DFT results

At the r2SCAN level, CoFeLa2Si2 (P-4m2, No. 115) shows a shear elastic modulus of 35.1 GPa, an elastic modulus (E) of 85.1 GPa, a Poisson's ratio of 0.21, a ρ_calc of 6.15 g cm⁻³, a bulk modulus of elasticity of 44.2 GPa and a universal anisotropy index A^U of 2.9. At the r2SCAN+rVV10 level, ThGaInCl6 (P-31c, No. 163) shows a mean Bader basin volume V_Bader of In of 31.9 Å3, a mean Bader basin volume V_Bader of Ga of 24.0 Å3, a mean Bader basin volume V_Bader of Th of 20.3 Å3 and a mean Bader basin volume V_Bader of Cl of 35.6 Å3. According to r2SCAN+U, Co2Ca3Te2O12 (P1, No. 1) has an E_hull of 97 meV/atom, a ρ_calc of 5.07 g cm⁻³ and an energy of formation including the spin-orbit interaction of -1.911 eV atom⁻¹. According to r2SCAN, Pd9La2Sb3 (Cmcm, No. 63) has a heat of formation of -0.77 eV atom⁻¹. According to r2SCAN, Pd4Ca2GeSi3 (P-4m2, No. 115) has a heat of formation of -0.74 eV atom⁻¹. At the r2SCAN+U level, MoZrScO6 (P42nm, No. 102) shows a shear elastic modulus of 94.8 GPa, an elastic modulus (E) of 247 GPa, a Poisson's ratio of 0.30, a ρ_calc of 5.03 g cm⁻³, a bulk modulus of elasticity of 210 GPa and a universal anisotropy index A^U of 1.3. According to r2SCAN, Mn2NiIn (F-43m) has a wavelength of the reflectance dip of 560 nm and a R at the reflectance dip of 40 %. According to r2SCAN, PbTlCd2Eu4 (P4/mmm, No. 123) has a minimum Eu–Cd interatomic distance of 3.41 Å, a minimum Eu–Tl interatomic distance of 3.41 Å and a minimum Eu–Pb interatomic distance of 3.43 Å. At the r2SCAN level, RuMnTiHf (F-43m, No. 216) shows a μ_Hf of -0.18 μB, a μ_Ti of -0.61 μB, a μ_Mn of 1.67 μB and a μ_Ru of 0.18 μB. According to r2SCAN, Nb3SiB (Cmcm, No. 63) has a principal EFG component V_zz at the Si site of 0.50 ×10²¹ V/m², a η of the EFG at Si of 0.28, a principal EFG component V_zz at the B site of -0.28 ×10²¹ V/m², a η of the EFG at B of 0.61, a modulus of the boron nuclear quadrupole coupling e²Qq/h of 0.279 MHz and a maximum boron nuclear quadrupole resonance (NQR) frequency of 0.148 MHz. According to r2SCAN+rVV10, In3Te (Imma) has a heat of formation of -0.17 eV atom⁻¹. According to r2SCAN, Al4Au3PdBa2 (P-4m2, No. 115) has an ε_2^inter(3 eV) of 6.0 and an ε_2^inter(5 eV) of 5.8. At the r2SCAN level, BiAg8Ca3 (R3m, No. 160) shows a Re(ε) at 633 nm of -10 and an imaginary part of the relative permittivity at 633 nm of 15. At the r2SCAN+rVV10 level, Pu2MnRbSe4 (Cmcm, No. 63) shows a μ_Mn of -4.08 μB and a μ_Pu of 5.01 μB. According to r2SCAN+rVV10, CaSn2Sb2 (R-3m) has a principal EFG component V_zz at the Sb site of -6.58 ×10²¹ V/m², a η of the EFG at Sb of 0.00, a modulus of the antimony nuclear quadrupole coupling e²Qq/h of 86.4 MHz and a maximum antimony nuclear quadrupole resonance (NQR) frequency of 25.9 MHz. At the r2SCAN level, InAgSc4 (C2/m, No. 12) shows an electron occupation of the 5p subshell per indium atom of 2.8 and an In 5p-band center vs. E_F (occupied states) of -2.16 eV. According to r2SCAN, In3HfMg2 (Cmmm, No. 65) has a CIELAB lightness L* of 82, a redness (a*) of 2, a CIELAB b* of -1 and a chroma C* of 3. According to r2SCAN, infinite-layer CuSrO2 has a calculated band gap of 0.10 eV. In experiments on CuSrO2 (phase not stated), the optical gap is 1.8 eV (charge-transfer gap). According to HSE06, PuAcBaO6 (P-31c, No. 163) has a calculated smallest direct gap of 3.18 eV. At the r2SCAN level, V2PaScO8 (I-4, No. 82) shows a mean net atomic charge of Sc from Bader analysis of 2.17 e, a mean net atomic charge of Pa from Bader analysis of 3.04 e, a mean net atomic charge of V from Bader analysis of 2.16 e and a mean net atomic charge of O from Bader analysis of -1.19 e. At the r2SCAN level, Y3ReB7 (Cmcm) shows an ε_2^inter(3 eV) of 12 and an ε_2^inter(5 eV) of 9.2. According to r2SCAN+U, Cr3LiFr2F12 (R-3m, No. 166) has a heat of formation of -3.11 eV atom⁻¹. According to r2SCAN shifted to the HSE06 gap, K2CuP2O7 (Pnma) has an index of refraction along a at a wavelength of 589 nm of 1.54, a refractive index at 589 nm for light polarized along b of 1.65 and a c-axis refractive index at 589 nm of 1.55. At the r2SCAN level, RuV15 (Pm-3m, No. 221) shows an ε_2^inter(3 eV) of 25 and an ε_2^inter(5 eV) of 9.1. At the HSE06 level, InCu2YBa2O7 (P4/mmm, No. 123) shows a maximum magnitude of the atomic-sphere moment μ(Cu) of 0.66 μB. According to r2SCAN, Ca2Cu3O4Br2 (I4/mmm) has an atomic volume of 16.8 A^3/atom. At the r2SCAN level, PtRu2W (P4/mmm, No. 123) shows an unscreened plasma energy of the conduction electrons of 5.66 eV, a minimum unscreened ħω_p over polarizations of 5.29 eV, a localized surface plasmon resonance quality factor −ε_1/ε_2 at 633 nm of 0.11, a fraction of incident sunlight absorbed by an opaque specimen of 32 %, a VLT (10 nm film) of 8 % and a width of the photon-energy range with hyperbolic dispersion of 0.00 eV. At the r2SCAN level, CaLiP (Pnma, No. 62) shows a principal EFG component V_zz at the Li site of -0.039 ×10²¹ V/m², a η of the EFG at Li of 0.79, a modulus of the lithium nuclear quadrupole coupling e²Qq/h of 0.038 MHz, a maximum lithium nuclear quadrupole resonance (NQR) frequency of 0.021 MHz, a principal EFG component V_zz at the Ca site of 1.70 ×10²¹ V/m² and a η of the EFG at Ca of 0.15. According to r2SCAN, SrNbAsO6 (P312) has a shear elastic modulus of 47.9 GPa, an elastic modulus (E) of 125 GPa, a Poisson's ratio of 0.31, a ρ_calc of 4.79 g cm⁻³, a bulk modulus of elasticity of 98.0 GPa and a universal anisotropy index A^U of 1.5. At the r2SCAN+rVV10 level, AgTmBaSe3 (Cmcm, No. 63) shows a minimum Ag–Se interatomic distance of 2.59 Å, a minimum Tm–Se interatomic distance of 2.86 Å and a minimum Ba–Se interatomic distance of 3.22 Å. At the r2SCAN level, In3NiCa3Ge2 (P-62m, No. 189) shows a DOS at E_F of 0.25 per eV per atom. At the r2SCAN+rVV10 level, SnBiKS3 (P21/m, No. 11) shows an E_hull of 43 meV/atom, a cohesive energy per atom of 3.46 eV atom⁻¹, a ρ_calc of 4.58 g cm⁻³ and an energy of formation including the spin-orbit interaction of -0.704 eV atom⁻¹.